First-principles data

rev-vdW-DF2 predicts that the band of the Hf-Cl stretch of Cl bonded to Hf (mixed with the skeletal bend at Ge bonded to four O; the lower in wavenumber of 2 such; one mode per cell) at the reacting site after the step Ge-O-H* + HfCl4 → Ge-O-HfCl3* + HCl (earlier: GeCl4 binds at O-H and loses Cl as HCl, then H2O replaces the grafted group's Cl with OH, releasing HCl (three times)) on α-cristobalite SiO2(101) with 4.9 single silanols per nm² (1.6 nm² cell) (remark: the product may have lower forms) has a ⟨d⟩ of the stretching bonds of 2.432 angstrom.